First-principles data

monoclinic GaAlO3, (100) surface plane, 17.7 Å film by HSE06@PBE -> electron affinity (EA) 3.43 eV
ordered HgS0.5Se0.5 (#156), neutral S self-interstitial (S_i), 36-atom cell by DFT (PBE) -> largest displacement magnitude among host-lattice atoms 1.130 Å
ordered Cd0.5Zn0.5Se0.5Te0.5 (#156), (11-20) surface plane, 8.6 Å film by MACE-MPA-0 (machine-learned potential) -> surface formation energy 0.20 J m-2
m-zirconia, (001) surface plane, 5.2 Å film by DFT (PBE) (remark: doubtful: it includes the strain energy of another functional's geometry) -> surface formation energy 1.04 J m-2 [experiment: ZrO2 (monoclinic, P21/c): mean surface energy = 3.4 J/m² (surface enthalpy, anhydrous surface, averaged over facets, calorimetry on nanoparticles)]
niobium disilicide (NbSi2), slab model of the (0001) surface, about 13 Å thick by vdW-DF2 -> computed band gap Eg 0.00 eV
tungsten mononitride (WN), slab model of the (11-20) surface, about 7 Å thick, with Cr for the outermost W by DFT-LDA -> net magnetization 0.47 μB per atom
InGa2AsSb2 (P3m1) by SevenNet-l3i5 (machine-learned potential) -> volume 29.9 A^3/atom
V2Ta3C5 (#71), (001) surface plane, 23.0 Å film by DFT (PBE) (remark: doubtful: it includes the strain energy of another functional's geometry) -> surface formation energy 3.54 J m-2
w-BN (P63mc), (11-20) surface, 6.4 Å film by DFT (PBEsol) -> surface formation energy 2.59 J m-2
moganite (SiO2) (C2/c) by HSE06@PBE -> computed band gap Eg 7.79 eV [experiment: SiO2 (amorphous, fused silica): band gap = 9.0 eV (298 K)]
NiCoTiSi6 (#107), (100) surface plane, 5.4 Å film by DFT-LDA -> computed band gap Eg 0.00 eV
CoCu (P-6m2) by EAM (force field) -> min. optical phonon freq. at Γ (imag. as negative) 118.1 cm-1